SrCuBi [P-6m2], (11-20) slab, film 18.2 angstroms in thickness
functional: r²SCAN+rVV10+SOC
remark: doubtful: it includes the strain energy of another functional's geometry
γ_surf: 0.9 J m-2

VHf2NbC4 [C2/m], (010) slab, film 4.7 angstroms in thickness
functional: optB88-vdW
workfunction: 4.1 eV

Mg2Ga4SnGeN8 [Amm2]
functional: DFT-HSE06
average volume per atom: 12 A^3/atom

chalcopyrite zinc tin diphosphide, indium substituting for zinc (In(Zn)), x_In = 10%
functional: DFT-r2SCAN
calculated largest energy gap near the Fermi level: 1.115 eV
calculated energy gap between occupied and unoccupied states: 0.000 eV
lab value: undoped ZnSnP2 (I-42d): band gap = 1.66 eV